Simulation summary

compound; space group; case; functional; result; experimental value
PdAgF4; C2/c; Se substituting for F (2-fold site), 1 in 16; DFT (LDA); near-Fermi-level density of states (DOS, window half-width ≈ 0.4 eV) 0.333 states/eV per atom; -
cinnabar-type HgSe; P3221; Mn substituting for Hg, 1 in 12; SCAN+rVV10; "calculated largest eigenvalue gap in the neighborhood of the Fermi level 0.724 eV; calculated HOMO-LUMO gap 0.724 eV"; undoped HgSe (F-43m): band gap = 0.0 eV (zero-gap material)
Ba2Mg4Sn3Bi; P-4m2; -; DFT-r2SCAN; "cell parameter a 5.012 Å; c-axis length 11.94 Å"; -
Ra2LuMoO6; Fm-3m; -; PET-MAD-S 1.6 (machine-learned potential); mean atomic volume 14.9 Å^3/atom; -